According to PBEsol, the band of the Si-O stretch of OH bonded to Ru and Si (mixed with the C-C stretch of CH2 bonded to two C; 2 modes per cell) at the reacting site after the step Ru(chd)(CO)3 → Ru(chd)(CO)2* + CO (chd = 1,3-cyclohexadiene) on α-cristobalite SiO2(101) with 4.9 single silanols per nm² (1.6 nm² cell) (remark: not checked against measurements; the product may have lower forms) has a surface-normal component of the infrared intensity per cell of 110 km/mol.